Compound & Space group & System & Functional & Remark & Result \\
\hline
Pd2USi2 & I4/mmm & biaxially strained by +3.6% in the (001) plane, cell otherwise fixed & DFT (LDA) & - & density of states within about 0.4 eV of the Fermi energy 1.669 states/eV per atom; elastic strain energy 42.63 meV atom⁻¹; mean in-plane stress σ$_∥$ (positive = tensile) 10.53 GPa \\
CoNiGa2 & P4mm & - & DFT-PBEsol & - & density of states within about 0.4 eV of the Fermi energy 0.542 states/eV per atom; Hill-averaged shear modulus G$_H$ 56.73 GPa; polycrystalline Young's modulus (Hill) 154.6 GPa; maximum zone-centre vibrational frequency of the computational cell 249.1 cm⁻¹; energy measured from that of the P4/mmm ordering with an unlike-pair fraction of 11% 3.276 meV atom⁻¹; Poisson's ratio ν$_H$ in the Hill approximation 0.363 \\
orthorhombic Mn$_3$Co$_2$PtNi$_2$ & Fmm2 & +1.2% equibiaxial strain in (001) & HSEsol & doubtful: the run may have ended in a false, metastable or unconverged electronic or spin state & density of states within about 0.4 eV of the Fermi energy 0.338 states/eV per atom; maximum local spin moment 3.962 Bohr magnetons \\
orthorhombic Y$_2$NiPdAs$_2$ & Pmc2$_1$ & - & DFT-r2SCAN & - & density of states within about 0.4 eV of the Fermi energy 0.362 states/eV per atom \\